Simulation summary

Q: What does r2SCAN+rVV10 give for a surface Ru atom (bonded to O and 9 Ru, and to O of the adsorbate; 1.1 Å below the adsorbate-free surface's top heavy atom; one of 6 alike) beside intact adsorbed RuO4 on (0001) face of ruthenium with 25% of its hcp hollows filled by oxygen in a 2×2 superstructure (θ = 0.99 nm⁻²) (remark: partly dissociated, with a bond stretched by over 18%; at best metastable, as a reacted form is lower)?
A: The d_Ru-O is 2.03 angstrom, the shortest Ru–Ru bond length is 2.55 angstrom, the longest Ru–Ru bond length is 2.86 angstrom and the Ru–O bond length to the adsorbate is 2.08 angstrom.

Task: estimate the TASK on r2SCAN geometries result for InGaZnO4 (R3m) with Ge on 6.25% of the In sites (7.7×10²⁰ cm⁻³) (crystal with Ga and Zn in separate layers, periodic array of neutral dopants, at the undoped r2SCAN lattice, no spin-orbit coupling) (remark: the same calculation in HSE06 missed its lab check).
Answer: theoretical shift in bandgap energy from the undoped to the doped crystal (host-like band edges) -0.138 eV